HgSSeZn (P3m1) | GGA-PBEsol | formation energy: -0.43 eV/atom
Na$_3$Te$_4$V (I$\bar{4}$3m) | r2SCAN meta-GGA | formation energy: -0.73 eV/atom
lutetium tantalate (LuTaO$_4$) (I4$_1$/amd) | SCAN | formation energy: -3.40 eV/atom
HfS2 (P-6m2) | HSE06+D3(BJ) | calculated band gap: 1.06 eV [expt.: HfS2 (P-3m1): band gap = 1.96 eV]
C$_6$H$_{10}$Br$_2$HgN$_2$S$_4$ (P$\bar{1}$), at a pressure of 6 GPa | HSE06+D3 | longest H bond length in the first coordination shell: 1.092 angstrom | relative volume change: -22.89 %
Pb2BeCd3Se6 (P3m1) | HSE06 hybrid DFT | calculated smallest valence-to-conduction band gap at the same k-point: 1.594 eV | hole eff. mass (directional harmonic avg.): 0.443 m0
BaHfP$_2$ (P4/nmm) | r2SCAN meta-GGA | formation energy: -1.32 eV/atom
AuCu3-type Sn$_3$Y (Pm$\bar{3}$m) | r2SCAN meta-GGA | D(E) averaged from about 0.2 eV below to about 0.2 eV above E$_F$: 0.522 states/eV per atom | ⟨v$_F$⟩: 7.785 10⁵ m/s | modulus of rigidity (Hill average): 17.95 GPa | E$_{VRH}$: 49.19 GPa | elastic stiffness coefficient c$_{11}$: 75.03 GPa | elastic stiffness coefficient c$_{12}$: 57.37 GPa
B$_4$CCl$_6$O (R3m), under +3% shear between [0001] and [11$\bar{2}$0] | rev-vdW-DF2 | energy relative to the unstrained structure: 0.241 meV/atom | σ$_{shear}$: 0.119 GPa
CoRh (C2/m) | WC (remark: doubtful: it includes the strain energy of another functional's geometry) | formation energy: 0.08 eV/atom
C$_3$H$_9$In (P4$_2$/n), at a pressure of 3 GPa | HSE06+D3(BJ) | electron band mass: 0.76 m0
γ''-NbNi$_3$ (I4/mmm), biaxial ε$_∥$ = -0.75%, (001) plane | GGA-PBEsol | calculated band gap: 0.00 eV